Calculated properties

crystal	system	functional	remark	⁷¹Ga QCC (C_Q) [MHz]	quadrupolar asymmetry
low-density amorphous InGaZnO4 (5.53 g/cm³)	Ga atom (bonded to 4 O; 3.74 Å from the defect) at an O vacancy (charge +2; the missing O was bonded to 1 Ga and 2 Zn; nearest metals Zn at 2.2 Å, Ga at 2.3 Å, Zn at 2.5 Å, Zn at 3.1 Å and Ga at 3.7 Å)	r2SCAN meta-GGA	such values missed their lab check; a learned potential made the glass	10.4	0.39